First-principles data

A sulfur substitutional on arsenic (S_As) (site 1 of 2) in In4NAs3 in Amm2 (1 in 12) was studied in r²SCAN, where its energy of substitution equals -1.11 eV.

The (11-20) surface plane of WHfN in P3m1 (4.7 Å film) was studied in GGA-PBEsol, where its surface energy per unit area equals 2.54 J/m².

A lutetium substitutional on tin (Lu_Sn) in NaCl-type tin selenide (1 in 16) was studied in HSE, where its calculated E_LUMO − E_HOMO equals 0.000 eV.

Within r²SCAN, Zr4As3N in Pm-3m is found to have a ρ_calc of 6.769 g/cm3, a ⟨d_NN⟩ of 2.645 Å, a cell parameter a of 5.291 Å, an average bond length from N to its 6 closest atoms of 2.645 Å and an average bond length from As to its 6 closest atoms of 2.645 Å.

The (110) surface plane of SnAuCa4N2 in Amm2 (5.7 Å film) was studied in DFT-LDA, where its E_vac − E_CBM equals 1.97 eV.

A (11-20)-oriented slab of ordered Hg0.5Zn0.5S (about 8 Å thick (on the ordered crystal's own axes), with Se for the outermost S) was studied in PBEsol+D3(BJ), where its E_vac − E_CBM equals 4.32 eV.

Mo2Ti2N3 in I4/mmm was studied in GGA-PBEsol, where its lowest zone-centre optic mode frequency (negative when imaginary) equals 133.0 cm⁻¹.

The (100) surface plane of orthorhombic silver indium selenide (11.0 Å film) was studied in HSE, where its surface energy per unit area equals 0.30 J/m².

The (010) surface plane of AuKSe in Cmcm (4.1 Å film) was studied in GGA-PBEsol, where its surface energy per unit area equals 0.21 J/m².

The (100) surface plane of SnPb4SSe4 in C2/m (12.3 Å film) was studied in GGA-PBEsol, where its surface energy per unit area equals 0.43 J/m².

A silicon substitutional on selenium (Si_Se) in stannite copper zinc germanium selenide in I-42m (1 in 16) was studied in N12 (remark: doubtful: it includes the strain energy of another functional's geometry), where its energy of substitution equals 2.35 eV.

The (110) surface plane of NiPt3Fe2 in P4/mmm (3.8 Å film) was studied in HSEsol, where its work function φ equals 5.15 eV.

Within DFT-LDA, a neutral missing tin atom (v_Sn) (site 1 of 3) in ordered Sn0.25Si0.75 in P3m1 (36-atom cell) is found to have a D(E) averaged from about 0.4 eV below to about 0.4 eV above E_F of 0.204 states/eV per atom.

Within optPBE-vdW, Ce substituting for La in LaCo2 in P6/mmm (1 in 8) (remark: doubtful: it includes the strain energy of another functional's geometry) is found to have an energy of substitution of 0.05 eV.

Within r²SCAN, a neutral interstitial hydrogen atom (H_i) in PbScBa2O6 in Fm-3m (40-atom cell) (remark: doubtful: the average over energy may be far from the value at the Fermi level itself, and can even change the other way) is found to have a D(E) averaged from about 0.4 eV below to about 0.4 eV above E_F of 0.716 states/eV per atom.

Within HSE, a neutral missing phosphorus atom (v_P) in Hf4GePN2 in P-6m2 (32-atom cell) is found to have a D(E) averaged from about 0.4 eV below to about 0.4 eV above E_F of 0.329 states/eV per atom.